First-principles data

Si(111), with one H on each top Si atom, band of the bend of SiH bonded to three Si (10 modes per cell) at the reacting site before the step Si-H* + SiMe3(NMe2) → Si-SiMe3* + HNMe2, 1.2 nm² cell | DFT-PBEsol | harmonic wavenumber (intensity-weighted mean): 590 cm-1